Calculated properties

compound; space group; method; result
EuSr2I6; C2/m, no. 12; r2SCAN+rVV10; "layer electron affinity 2.83 eV; layer net moment 7 μB per formula unit; layer thickness between outermost nuclei 3.64 Å; layer strain when freed -0.3 %; layer spacing in the crystal 6.96 Å; shortest contact between layers 4.30 Å"
PtNiS4; C2/m, no. 12; r2SCAN+rVV10; "layer electron affinity 5.56 eV; layer thickness between outermost nuclei 2.49 Å; layer spacing in the crystal 5.01 Å; shortest contact between layers 3.22 Å"
ordered ZrTe0.5S1.5; C2/m, no. 12; r2SCAN+rVV10; "layer electron affinity 5.09 eV; layer thickness between outermost nuclei 3.96 Å; layer strain when freed 0.0 %; layer spacing in the crystal 6.29 Å; shortest contact between layers 3.70 Å"
PdFeCl5; C2/c, no. 15; r2SCAN+U+rVV10; "layer electron affinity 6.33 eV; layer thickness between outermost nuclei 5.43 Å; layer spacing in the crystal 5.72 Å; shortest contact between layers 3.27 Å"
ZrTeS; C2/m, no. 12; r2SCAN+rVV10; "layer electron affinity 5.06 eV; layer thickness between outermost nuclei 3.66 Å; layer spacing in the crystal 6.47 Å; shortest contact between layers 3.83 Å"
AuSbO4; Cmmm, no. 65; r2SCAN+rVV10; "layer electron affinity 6.48 eV; layer thickness between outermost nuclei 2.56 Å; layer spacing in the crystal 4.10 Å; shortest contact between layers 2.82 Å"
TlReOCl4; C2/m; r2SCAN+rVV10; "layer electron affinity 6.06 eV; layer thickness between outermost nuclei 3.33 Å; layer spacing in the crystal 5.69 Å; shortest contact between layers 3.43 Å"
GaAuTe3; P-1, no. 2; r2SCAN+rVV10; "layer electron affinity 4.35 eV; layer thickness between outermost nuclei 4.60 Å; layer spacing in the crystal 6.55 Å; shortest contact between layers 3.38 Å"
V2Te3; C2/m, no. 12; r2SCAN+rVV10; "layer electron affinity 4.64 eV; layer thickness between outermost nuclei 4.55 Å; layer spacing in the crystal 7.21 Å; shortest contact between layers 3.97 Å"
VS2; P63/mmc; r2SCAN+rVV10; "layer electron affinity 5.82 eV; layer net moment 1 μB per formula unit; layer thickness between outermost nuclei 2.96 Å; layer strain when freed 0.0 %; layer spacing in the crystal 6.10 Å; shortest contact between layers 3.63 Å"
Bi2Ca3Te6; R-3m, no. 166; r2SCAN+rVV10; "layer electron affinity 4.07 eV; layer thickness between outermost nuclei 18.54 Å; layer strain when freed -0.2 %; layer spacing in the crystal 21.52 Å; shortest contact between layers 3.95 Å"
VNb2Se6; P-1, no. 2; r2SCAN+rVV10; "layer electron affinity 5.28 eV; layer thickness between outermost nuclei 3.32 Å; layer spacing in the crystal 6.37 Å; shortest contact between layers 3.76 Å"